Calculated properties

α-cristobalite SiO2(101) surface with 2.4 OSi(CH3)3 and 2.4 OH groups per nm², C atom (bonded to 3 H and In; one of 3 alike) of intact adsorbed InMe3, surface concentration Γ = 0.61 nm⁻² by r²SCAN ΔSCF on r²SCAN+rVV10 geometries (remark: its lab check passed, but had no case like this; one of several forms of this termination) → C 1s binding energy (referenced to the vacuum level of the adsorbate-free surface, calibrated to one measured line) 287.91 eV
pristine Ru(0001), C atom (in C10H24N3W; bonded to 3 H and N; one of 2 alike) of reacted W(NtBu)2(NMe2)2 (split into C10H24N3W (on Ru) and C2H6N (on Ru)), surface concentration Γ = 0.63 nm⁻² by r²SCAN ΔSCF on r²SCAN+rVV10 geometries (remark: its lab check passed, but had no case like this; other products may be lower) → EB(C 1s) (EF = 0, calibrated to one experimental line) 285.49 eV
hydroxylated MgO(111) substrate with 13.1 × 10¹⁴ bridging OH groups/cm², C atom (in C2F3O2; bonded to 3 F and C) of the adsorbed product of the step OH* + CF3COOH → O2CCF3* + H2O, surface concentration Γ = 1.09 nm⁻² by r²SCAN ΔSCF on r²SCAN+rVV10 geometries (remark: its lab check passed, but had no case like this; the product may have lower forms; less sure, as electrons probably drifted into a level that the hole pulls down) → C 1s binding energy (referenced to the vacuum level of the adsorbate-free surface, calibrated to one measured line) 295.97 eV
amorphous Al2O3 with 7.2 F per nm², C atom (bonded to 3 H and C; one of 2 alike) of intact adsorbed iPrOH, coverage 0.90 per nm² by PBEsol ΔSCF on r²SCAN+rVV10 geometries (remark: its lab check passed, but had no case like this; one small patch, and a learned potential made the glass; the surface is metastable, as it has a lower form) → C 1s binding energy (referenced to the vacuum level of the adsorbate-free surface, calibrated to one measured line) 291.46 eV